Simulation summary

1. CoSbSe(100) slab (space group No. 61), slab: large: r2SCAN+rVV10 CO adsorption energy with the functional used in this calculation -1.90 eV
2. RbNbO$_{3}$ (space group No. 221): r2SCAN calculated density 5.70 g cm⁻³, energy relative to the most stable decomposition products 52 meV/atom, cohesive energy (E$_{coh}$) 5.82 eV per atom
3. Zr$_{4}$Mn$_{3}$Fe$_{3}$Co$_{2}$(011) slab (space group No. 38): r2SCAN specific surface energy 2.24 J/m2
4. Ta$_{2}$Se (space group No. 129): r2SCAN+rVV10, harmonic r2SCAN wavenumber of the lowest Γ-point optical phonon (negative when imaginary) 43 1/cm, ω$_{max}$(Γ) (r2SCAN, no LO-TO splitting) 217 1/cm, r2SCAN frequency of the softest cell-doubling mode (imaginary shown as negative) 18 1/cm, frequency of the leading phonon instability in r²SCAN (negative, 0 if no mode is unstable) 0 1/cm, phonon cutoff frequency from r2SCAN 217 1/cm, phonon DOS centroid (r2SCAN) 145 1/cm
5. Sm$_{2}$O$_{2}$(CO$_{3}$) (space group No. 60), (100) face: r2SCAN specific surface energy 0.48 J/m2
6. LiTlHgZnS$_{4}$ (space group No. 82): r2SCAN shear modulus μ 19 GPa, modulus of elasticity 51 GPa
7. SrZr$_{3}$C$_{2}$N$_{2}$(0001) slab (space group No. 166): r2SCAN (remark: on (0001), with the saddle 0.77 eV below the gas) activation barrier E$_{a}$ for dissociative adsorption of NH$_{3}$(g) calculated with the r2SCAN functional 0.00 eV
8. LiSi$_{8}$As$_{3}$(001) slab (space group No. 11): r2SCAN (remark: on (001), O next to Li, H to As) energy of dissociatively adsorbed H$_{2}$O with adjacent fragments, using the r²SCAN functional -1.32 eV
9. Y$_{4}$RhSe$_{3}$ (space group No. 139): r2SCAN mean atomic volume 24.3 Å^3/atom
10. HfRh$_{4}$Zn$_{2}$ (space group No. 65): r2SCAN bulk modulus B$_{0}$ 184 GPa
11. Sc$_{2}$SiTe (space group No. 166): PBEsol computed band-gap energy 0.00 eV
12. K$_{2}$Sc$_{12}$Ge$_{3}$PS$_{11}$ (space group No. 5): r2SCAN net magnetization 0.00 μB per atom
13. Ta$_{6}$Au$_{7}$C$_{4}$(0001) slab (space group No. 160): r2SCAN (remark: on the first side of (0001), next to Au) r2SCAN H$_{2}$O* dissociation barrier 1.62 eV, activation barrier E$_{a}$ for dissociative adsorption of H$_{2}$O(g) calculated with the r2SCAN functional 1.34 eV, energy of dissociatively adsorbed H$_{2}$O with adjacent fragments, using the r²SCAN functional 1.04 eV, transition-state energy E$_{TS}$ for dissociative adsorption of H$_{2}$O (r²SCAN) 1.34 eV
14. Ti2V3CrB2C4 (space group Pmmn): r2SCAN computed band-gap energy 0.00 eV
15. AuCO3 (space group Cmcm), (110) surface: r2SCAN (remark: perhaps lowered by a distortion) specific surface energy 0.08 J/m2
16. Bi$_{8}$InSe$_{12}$ (space group No. 164): r2SCAN+rVV10 enthalpy of formation -0.40 eV per atom
17. LiMnPO$_{4}$ (space group No. 62): r2SCAN+U calculated density 3.46 g cm⁻³, energy relative to the most stable decomposition products -14 meV/atom; vs observed: density = 3.34 g/cm³ (lithiophilite, specific gravity)
18. Sr16AcBi7Sc7PaO48 (space group P-1): r2SCAN average sound velocity v$_{m}$ 3.68 km/s, max. P-wave velocity V$_{P}$ over all directions 6.05 km/s, min. single-crystal sound speed (all directions) 3.06 km/s, polycrystalline acoustic impedance 38.2 MRayl, Cahill minimum thermal conductivity κ$_{min}$ at 300 K 1.03 W/(m K)
19. Sr$_{2}$BiInS$_{5}$(001) slab (space group No. 36): r2SCAN+rVV10 (remark: perhaps lowered by a distortion) specific surface energy 0.74 J/m2
20. InSbS$_{4}$(001) slab (space group No. 10): r2SCAN (remark: on (001), next to S) activation barrier E$_{a}$ for dissociative adsorption of H$_{2}$(g) calculated with the r2SCAN functional 1.15 eV, energy of dissociatively adsorbed H$_{2}$ with adjacent fragments, using the r²SCAN functional 0.04 eV, transition-state energy E$_{TS}$ for dissociative adsorption of H$_{2}$ (r²SCAN) 1.15 eV
21. CdS (space group C2/m): r2SCAN+rVV10 shear modulus μ 12 GPa, modulus of elasticity 33 GPa; vs observed: CdS (P63mc): Young's modulus = 45 GPa; CdS (hexagonal, P63mc): shear modulus = 15 GPa (polycrystal, 293 K)
22. TiV$_{47}$Ga$_{15}$BC$_{16}$ (space group No. 25), no spin: r2SCAN mean atomic volume 11.9 Å^3/atom
23. TlBi$_{4}$In$_{7}$S$_{18}$ (space group No. 6): HSE06+D3 computed smallest direct gap 2.28 eV, energy relative to the most stable decomposition products 26 meV/atom
24. CoRuCu (space group No. 156): r2SCAN (remark: the magnetic order is undecided) net magnetization 0.00 μB per atom
25. YbPtInGa (space group No. 36): r2SCAN net magnetization 0.00 μB per atom
26. CsPaSc$_{2}$As$_{2}$Te$_{2}$ (space group No. 166): r2SCAN (remark: the magnetic order is undecided) net magnetization 0.17 μB per atom
27. Al$_{4}$RhF$_{15}$ (space group No. 148): r2SCAN shear modulus μ 62 GPa, modulus of elasticity 132 GPa
28. Co$_{2}$NiSn$_{3}$(010) slab (space group No. 65): r2SCAN electron work function 4.42 eV
29. RhCuAs (space group No. 129): r2SCAN computed band-gap energy 0.00 eV
30. Ba$_{7}$Nb$_{2}$O$_{12}$ (space group No. 155): r2SCAN mean atomic volume 18.1 Å^3/atom
31. MoIn16Al15Sb31Te (space group Cm): r2SCAN+rVV10 site magnetic moment (max.) 2.55 Bohr magnetons, magnetization 0.00 T, energy of the lowest non-ferromagnetic order relative to the ferromagnetic state -3 meV per magnetic atom
32. BeSiN$_{2}$ (space group No. 26): HSE06 computed smallest direct gap 6.99 eV